At the r²SCAN level, the (310) face of antiperovskite PdCu₃N shows a vacuum work function of 4.73 eV.